- a single Mo adatom on Cu(100) with Zn in a quarter of its top layer: transition-state theory on r2SCAN+rVV10 (remark: not checked against measurements; the added element's arrangement is assumed; the prefactor is assumed, and may be tenfold off) rate per path of exchange with a surface atom (25 °C) 0.76 s⁻¹, rate per path of exchange with a surface atom (100 °C) 250 s⁻¹, rate per path of exchange with a surface atom (250 °C) 190000 s⁻¹, rate per path of exchange with a surface atom (400 °C) 7.3e+06 s⁻¹
- single Ru adatom on the W(110) surface alloy with 25 at.% Ga in the outermost layer: transition-state theory on PBEsol with r2SCAN+rVV10's prefactor (remark: not checked against measurements; the added element's arrangement is assumed; the prefactor is assumed, and may be tenfold off) rate per path of exchange with a surface atom (25 °C) 0.0067 s⁻¹, rate per path of exchange with a surface atom (100 °C) 5.2 s⁻¹, rate per path of exchange with a surface atom (250 °C) 10000 s⁻¹, rate per path of exchange with a surface atom (400 °C) 680000 s⁻¹